When the (111) surface plane of tetragonal Cu1 Nb1 Si1 (P4/nmm) is calculated with r²SCAN, the surface energy γ is 1.9 J/m2. We ran r²SCAN on the (100) surface plane of monoclinic N1 Ta1 Ti3 (Pm) and found that its surface energy γ is 2.5 J/m2. We ran r²SCAN on tetragonal N5 Sc4 Zr1 (I4/m) and found that its mean atomic volume is 11 A^3/atom. When rhombohedral C1 Cl1 La2 (R-3m) is calculated with r²SCAN, for the best-conducting or the mean polarisation, the ħω at interband Im ε = 1 (best-conducting or mean polarization) is 0.40 eV. We ran HSE06 on orthorhombic Al1 Cd1 N1 O1 (Pmc2_1) and found that its calculated Eg^dir is 0.68 eV. When tetragonal Ni2 Pd1 Si1 (P4/mmm) is calculated with r²SCAN, the elastic shear modulus is 96 GPa and the E is 253 GPa. We ran HSE06 on CuIn2AsS2 (I-4m2) and found that its net magnetic moment μ is 0.0 Bohr magnetons per atom. When monoclinic Hg1 Mg2 Te3 (Cc) is calculated with HSE06, the HSE06 lattice thermal conductivity along the most conductive direction at 300 K is 1.91 W/m·K. When Na3AlAs2 (Ibam) is calculated with a thermal average over PBEsol's bands (fitted to HSE06's), the conduction-band conductivity mass m*σ based on HSE06 band energies is 0.177 mₑ. We ran r²SCAN on the (112) surface plane of tetragonal Ru1 Sc1 Zn2 (I4/mmm) and found that its vacuum work function is 4.4 eV. We ran r²SCAN+U on orthorhombic Mg1 O3 V1 (Cmcm) and found that its heat of formation is -2.7 eV/atom. We ran r²SCAN on orthorhombic Be1 Lu2 O4 (Pnma) and found that its density is 8.14 g/cc, its energy relative to competing phases is 42 meV atom⁻¹ and its atomisation energy per atom is 6.97 eV/atom. We ran r²SCAN on cubic C1 Tl2 Y6 (Fm-3m) and found that its compression modulus is 60 GPa. We ran G₀W₀@r²SCAN (with r²SCAN's spin-orbit coupling added) on tetragonal As1 Be1 Li1 (P4/nmm) and found that its calculated lowest direct energy gap at the G0W0 level including spin–orbit interaction is 2.25 eV and its calculated G0W0+SOC direct–fundamental gap difference is 0.26 eV. When rhombohedral Ge1 Ni1 O3 (R-3) is calculated with HSE06, the calculated Eg^dir is 4.86 eV. We ran r²SCAN on the (301) surface of Ag8Cd (I4/mmm) and found that its vacuum work function is 4.4 eV.